Calculated properties

When Ba3S8V2 (#15) is calculated with r2SCAN, the computed band gap is 1.5 eV.

When CuPt14TcO16 (P-1) is calculated with HSE06, the computed band gap is 0.7 eV.

When NaTi17Ta3C14O10 (P-3m1) is calculated with r2SCAN, the computed band gap is 0.0 eV.

When MnSe3V2 (#194) is calculated with HSE06, the computed band gap is 2.6 eV.